Calculated properties

1. Al vacancy near the interface of Si3N4 on polar Al0.25Ga0.75N surfaces, 3.2 Å from interface 1 toward the Al0.25Ga0.75N bulk, metal-polar (0001) Al0.25Ga0.75N/Si3N4 boundary, bonds to 4 N: HSE06 (remark: one site in one model; a nearby site is lower; a lower state of another sort isn't counted; the defect moves or rebonds away from this site; this method missed its lab check) ET,vert(-2→-3) − EV(Al0.25Ga0.75N) 3.00 eV, structural relaxation energy after vertical charging, q = -2 to q = -3 0.74 eV, ΔQ (-2/-3) 2.8 amu^½ Å
2. amorphous gallium zinc oxide with an atomic Ga:Zn ratio of 5:1, O atom (of a hydroxyl; neighbours Ga at 1.96 Å (which has 4 O), Ga at 2.04 Å (5 O); H at 0.966 Å; 0.97 Å from the defect) at interstitial H (charge -1; as a hydroxyl; nearest metals Ga at 2.5 Å, Zn at 2.5 Å, Ga at 2.6 Å, Ga at 2.7 Å and Ga at 2.9 Å): HSE06 on r²SCAN geometries (remark: such values missed their lab check; a learned potential made the glass; metals trap two of the electrons) ¹⁷O quadrupole coupling constant (C_Q) -6.51 MHz, ηQ 0.87
3. diamond-cubic Ge in Fd-3m, defect pair of a single vacancy and a fluorine interstitial, experimental cell, Q = -1, pseudo-Cs symmetry (strictly C1): RPBE (remark: the ground state's spin is unsure; another spin is lower in r2SCAN) defect bond length d_F-Ge from a single-k-point calculation in the 64-site supercell 1.840 angstrom
4. fluorinated anatase TiO2(101), with 10.3 F per nm², reaction Ti* + 4 F* + 3 H2(g) → Ti vacancy + TiH3F(g) + 3 HF(g) at a top Ti atom (originally bonded to 4 O and 2 F), 1.16 nm² cell: ωB97M-V//r²SCAN+rVV10 (remark: r2SCAN+rVV10 missed its lab check on which materials etch) overall reaction energy, normalized per atom removed 9.68 eV
5. amorphous In-Ga oxide (In:Ga = 1:5), Ga atom (bonded to 4 O; 3.61 Å from the defect) at an O vacancy holding one H (charge -1; as H on metal; the missing O was bonded to 1 In and 2 Ga; nearest metals Ga at 1.3 Å, Ga at 1.8 Å, In at 2.4 Å, Ga at 3.1 Å and Ga at 3.6 Å): r2SCAN (remark: such values missed their lab check; a learned potential made the glass; the structure isn't a minimum in HSE06; it may ionize in a larger cell; metals trap two of the electrons, and in HSE06 such forms are almost never as stable as charge +1) ⁷¹Ga quadrupole coupling constant (C_Q) 12.0 MHz, ηQ 0.60
6. interstitial-type Cl defect near the boundary of a SiO2 layer on Si3N4, depth of 2.5 Å in amorphous SiO2 from interface 2, 1 N neighbor(s) in charge state +1, 1 Si neighbor(s) in charge state -1, EF = E_VBM of a-Si3N4, referenced to molecular Cl2: HISS (remark: one site in one model; its depth differs with its charge; not checked against measurements) formation energy of the +1 charge state 1.46 eV
7. atomic N on the Si-terminated C49-TiSi2(021) surface, axes a < c < b, 1.2 N atoms/nm², most stable site: r²SCAN+rVV10 on rescaled rev-vdW-DF2 geometries (remark: the same calculation in rev-vdW-DF2 missed its lab check on pure metals; the real surface would probably be partly covered by its own adatoms) energy of adsorption per nitrogen atom from NH3 gas with 3/2 H2 gas given off (negative for an exothermic process) -0.38 eV
8. adsorbed CH2CH(O)CCH on Ir(100): rev-vdW-DF2 minimum adsorbate–surface C–Ir distance 2.04 angstrom, minimum adsorbate–surface O–Ir distance 2.09 angstrom, maximum C-H bond length within the adsorbate 1.11 angstrom, longest C–C bond in the adsorbed species 1.53 angstrom, intramolecular C–O bond length of the adsorbed species 1.48 angstrom